[PBE0-D3(BJ) on r²SCAN+rVV10 geometries] As2Se3 in non-crystalline form, reaction As-As + HCl → As-Cl + H-As of one molecule with one As-As bond, bond length 2.52 Å at one typical site, As under attack bonded to 2 Se and 1 As, leaving As to 2 Se and 1 As, inclined 93° and 106° to the bond (remark: barely checked against measurements; a learned potential made the glass; other bonds change too; probably about 0.2 eV too low, to judge by coupled cluster on molecules; the highest of 4 saddles): transition-state energy (relative to the free gas and the empty glass) = 1.66 eV, activation barrier (from the molecule's lowest state beside the bond) = 2.04 eV